Calculated properties

r²SCAN+rVV10 shifted to the HSE06 gap run on orthorhombic CuNa2CsCl4 (Cmcm, #63) finished: refractive index na at 589 nm = 1.71, refractive index for 589 nm light polarised parallel to the b-axis = 1.69, refractive index at 589 nm for light polarized along c = 1.68
r²SCAN shifted to the HSE06 gap run on Rb3Ag2HP4O14 (P-1) finished: refractive index n at 44° from [010] (λ = 589 nm) = 1.59, refractive index at 589 nm at 31° to the c axis = 1.72, refractive index na at 589 nm = 2.89